Calculated properties

| compound | symmetry | system | method | remark | result |
|---|---|---|---|---|---|
| Ir2Sn3 | C2/c | (010) surface, 6.0 Å film | DFT-HSE06 | doubtful: it includes the strain energy of another functional's geometry | surface energy 1.08 J/m² |
| CaAu2Al | P63/mmc | - | DFT (LDA) | - | density of states within about 0.4 eV of the Fermi level 0.395 states/eV per atom |
| SrPtNiGa2 | P4/nmm | neutral Ga vacancy (4-fold site), 30-atom cell | DFT-PBEsol | - | density of states within about 0.4 eV of the Fermi level 0.510 states/eV per atom |
| TaW2Mo | P4mm | neutral Mo-on-W antisite (14-fold site), 32-atom simulation cell, with respect to the elemental phases | DFT-PBEsol | - | defect formation energy -0.08 eV |
| Sc2TiMnSi2 | P-4m2 | - | DFT (LDA) | - | net moment 0.06 μB per atom |
| PtAu5Cu6 | Immm | (001) surface, 5.9 Å film | DFT-HSE06 | - | calculated band gap 0.00 eV |
| LaNi4Si2 (101) surface | I4/mcm | 12.8 Å thick film | DFT-r2SCAN | - | density of states within about 0.2 eV of the Fermi level 0.633 states/eV per atom |
| Sc3AgIn2 | P4/mmm | neutral N in an interstitial position, 24-atom simulation cell, with respect to the elemental phases | SevenNet-0 (machine-learned potential) | - | defect formation energy -2.14 eV |